DFT results

| Crystal | Symmetry | Case | Functional | Remark | E_f [eV] |
|---|---|---|---|---|---|
| Rh4CuAl3 | R-3m, #166 | neutral Cu vacancy (V_Cu), 32-atom supercell, referenced to the pure elements | OFR2 | doubtful: it includes the strain energy of another functional's geometry | 1.36 |
| Mg3Ag2Ga4Al2 | P-3m1, #164 | neutral Mg vacancy (V_Mg) (13-fold site), 44-atom supercell, referenced to the pure elements | PBEsol | - | 0.96 |
| Cd2Hg4Se3Te3 | Cm | neutral Te vacancy (next to 1 Cd and 3 Hg), 36-atom cell, from the pure elements | rMS-RPBEl | doubtful: it includes the strain energy of another functional's geometry | 1.21 |
| MgPd2Ag | P4/mmm, #123 | neutral Ag vacancy (V_Ag), 32-atom supercell, referenced to the pure elements | HSE06 | doubtful: it includes the strain energy of another functional's geometry | 1.45 |
| MgCd4S3Se2 | P1 | neutral Se-on-S antisite (next to 1 Cd and 3 Mg), 30-atom cell, from the pure elements | HSE06 | doubtful: it includes the strain energy of another functional's geometry | 0.16 |
| Mg5NiO6 | C2/m, #12 | neutral O vacancy (V_O) (site 1 of 2), 36-atom supercell, referenced to the pure elements | r2SCAN | - | 6.63 |
| InCrGaF6 | C2, #5 | neutral In self-interstitial (In_i), 27-atom supercell, referenced to the pure elements | HSE06 | - | 1.64 |
| Sc3CoIn2 | P4/mmm, #123 | neutral Sc vacancy (V_Sc) (12-fold site), 24-atom supercell, referenced to the pure elements | HSE06 | doubtful: it includes the strain energy of another functional's geometry | 1.60 |
| Pd6Ag5Sn | P2/m, #10 | neutral antisite Pd on the Ag sublattice (Pd_Ag) (next to 4 Ag and 8 Pd), 24-atom supercell, referenced to the pure elements | optPBE-vdW | doubtful: it includes the strain energy of another functional's geometry | 0.14 |
| TaFeB4 | P6/mmm | neutral B vacancy, 24-atom cell, from the pure elements | PBEsol | - | 0.56 |
| LaRh2PtB | P4/mmm, #123 | neutral N at an interstitial site (N_i), 30-atom supercell, referenced to the pure elements | optB88-vdW | doubtful: it includes the strain energy of another functional's geometry | 1.30 |
| Ge3Si2C | P3m1, #156 | neutral antisite C on the Ge sublattice (C_Ge) (next to 3 Ge and 1 Si), 24-atom supercell, referenced to the pure elements | PBEsol | - | 0.68 |